First-principles data

Q: What does r²SCAN give for B2NSb (R3m) (remark: doubtful: it includes the strain energy of another functional's geometry)?
A: The formation energy is 0.77 eV/atom.

Task: estimate the GGA-PBE result for monoclinic Au2PTe3I2 (Pm, #6) (-1% biaxial strain in the (001) plane).
Answer: lattice parameter a 4.537 angstrom, lattice constant b 4.027 angstrom, c-axis lattice parameter 13.31 angstrom, volumetric mass density 7.251 g/cm^3, mean NN distance 2.814 angstrom and shortest Te–X distance (X in the first shell) 2.525 angstrom

Q: What does MACE-MPA-0 (machine-learned potential) give for TiMo2N3 (P-6m2)?
A: The elastic stiffness c44 is 156.2 GPa, the ν_H is 0.293, the polycrystalline longitudinal elastic wave velocity v_l is 8.723 km s⁻¹, the transverse acoustic velocity v_T in polycrystalline form is 4.720 km s⁻¹ and the Debye characteristic temperature from elastic data is 729.3 K.

Q: What does GW (G₀W₀@PBEsol) give for trigonal GaAlN2 (P3m1, #156)?
A: The calculated smallest valence-to-conduction band gap at the same k-point is 4.319 eV.

Task: estimate the GGA-PBEsol result for monoclinic InGa2Sb2As (Cm, #8).
Answer: volume per atom 28.4 Å³/atom

Task: estimate the GGA-PBEsol result for tetragonal cadmium metatantalate (P4_2/mnm, #136).
Answer: formation energy -2.50 eV/atom

Q: What does GGA-PBE give for hexagonal Pt2Au2CdGe (P-6m2, #187)?
A: The lattice parameter a is 4.625 angstrom, the c-axis lattice parameter is 5.631 angstrom, the volumetric mass density is 15.43 g/cm^3, the mean NN distance is 2.717 angstrom, the shortest Cd–X distance (X in the first shell) is 2.670 angstrom and the maximum first-shell bond length around cadmium is 3.018 angstrom.

Q: What does r²SCAN give for cubic Mg4Ag3Au (Im-3m, #229) (-1.5% biaxial strain in the (001) plane) (remark: doubtful: the k-mesh, or the interpolation on it, may be too coarse)?
A: The strain energy per atom is 2.739 meV per atom and the average in-plane stress (tensile positive) is -1.074 GPa.

Q: What does r²SCAN give for hexagonal Ta4WN5 (P-6m2, #187)?
A: The DOS near E_F (about ±0.2 eV) is 0.220 states/eV per atom.

Task: estimate the GGA-PBE result for orthorhombic La2PdNiSi4 (Amm2, #38).
Answer: DOS near E_F (about ±0.2 eV) 0.419 states/eV per atom

Q: What does GGA-PBEsol give for tetragonal Sr3Hf2SnO9 (P4/mmm, #123)?
A: The volume per atom is 13.6 Å³/atom.

Task: estimate the GGA-PBE result for orthorhombic HfMoCo2Si2 (Pmc2_1, #26).
Answer: DOS near E_F (about ±0.4 eV) 0.581 states/eV per atom

Q: What does PET-OMat-S (machine-learned potential) give for tetragonal Hf2ZrTi2N5 (I4/mmm, #139) (-1.5% biaxial strain in the (001) plane)?
A: The strain energy per atom is 9.372 meV per atom and the average in-plane stress (tensile positive) is -9.365 GPa.

Q: What does GGA-PBE give for fcc tin?
A: The bulk modulus K is 46 GPa.
In the lab, Sn (β, I41/amd) shows a bulk modulus of 58.2 GPa (293 K).

Q: What does rev-vdW-DF2 give for rhombohedral yttrium chloride (R-3, #148) (at 1 GPa)?
A: The hole effective mass (harmonic mean over directions) is 1.161 m₀.

Task: estimate the PBE+SOC result for cubic indium monosulfide (Fm-3m, #225) (at 1 GPa).
Answer: DOS near E_F (about ±0.2 eV) 0.509 states/eV per atom

Task: estimate the MACE-MPA-0+D3(BJ) (machine-learned potential) result for monoclinic LuScSi2O7 (C2, #5).
Answer: volume per atom 12.0 Å³/atom

Q: What does GGA-PBE give for orthorhombic W2MoSe9 (Cmmm, #65)?
A: The DOS near E_F (about ±0.4 eV) is 0.818 states/eV per atom.

Q: What does GGA-PBE give for BaSrHf2Pd4Bi4 (R3m) (remark: doubtful)?
A: The DOS near E_F (about ±0.4 eV) is 0.248 states/eV per atom.

Task: estimate the PET-OMat-S (machine-learned potential) result for half-Heusler YNiBi (F-43m, #216).
Answer: G_VRH 51.52 GPa, E_VRH 127.6 GPa, elastic stiffness c11 164.4 GPa, elastic stiffness c12 39.96 GPa, elastic stiffness c44 45.39 GPa and ν_H 0.239

Task: estimate the GGA-PBE result for CrB-type calcium monosilicide (Cmcm, #63).
Answer: lowest optical phonon frequency at Γ (imaginary shown as negative) 144.5 cm-1

Q: What does GGA-PBE give for a two-dimensional crystal of Cu2MnBr6 (on the lattice of Cu2ReBr6)?
A: The IP is 6.06 eV.

Task: estimate the GGA-PBE result for Ga5P3As2 (R3m) (-1.2% biaxial strain in the (0001) plane).
Answer: electron effective mass m* 0.07 m₀

Q: What does GGA-PBEsol give for monoclinic Ni5Ge2Si3 (C2/m, #12)?
A: The lowest optical phonon frequency at Γ (imaginary shown as negative) is 57.92 cm-1.

Task: estimate the GGA-PBE result for tetragonal Ga4PAs2Sb (I-42m, #121).
Answer: volume per atom 24.6 Å³/atom

Q: What does GGA-PBEsol give for AuTe2I (Pmma) (+3% shear strain between [010] and [100])?
A: The strain energy per atom is 0.496 meV per atom and the shear stress is 0.174 GPa.

Task: estimate the rev-vdW-DF2 result for monoclinic SnCdSSe (Pm, #6) (+3% biaxial strain in the (001) plane).
Answer: maximum first-shell bond length around sulfur 3.274 angstrom and ε_zz (z normal to the (001) plane) -1.541 %

Q: What does r²SCAN give for SbAl2PAs2 (I-4m2) (at 2 GPa)?
A: The DOS near E_F (about ±0.2 eV) is 0.308 states/eV per atom.

Task: estimate the GGA-PBE result for rocksalt zinc oxide (Fm-3m, #225) (+4.5% shear strain between [110] and [001]).
Answer: lowest optical phonon frequency at Γ (imaginary shown as negative) 203.3 cm-1, mean electronic dielectric constant ε_∞ 5.560 and long-wavelength refractive index n_∞ averaged over polarisation directions 2.358
As measured, unstrained ZnO (P63mc) has an electronic permittivity of 3.7 (optical frequencies). As measured, unstrained ZnO (zincite, P63mc) has a refractive index of 2.013 (at 589 nm).

Q: What does DFT-LDA give for Cd3Zn5 (Pmm2) (at 6 GPa) (remark: doubtful: it relaxed to a cell whose proportions differ from the given one's by over 8%)?
A: The DOS near E_F (about ±0.2 eV) is 0.218 states/eV per atom.

Task: estimate the LAK result for a two-dimensional crystal of BiSb3Te6 (+0.5% biaxial strain in its plane).
Answer: calculated band-gap energy 0.95 eV

Task: estimate the GGA-PBE result for orthorhombic AgPtCu2Al8 (C222, #21).
Answer: volumetric mass density 5.564 g/cm^3, mean NN distance 2.597 angstrom, lattice parameter a 5.069 angstrom, lattice constant b 8.657 angstrom, c-axis lattice parameter 8.786 angstrom and average distance from the Ag site to its 10 nearest neighbors 2.663 angstrom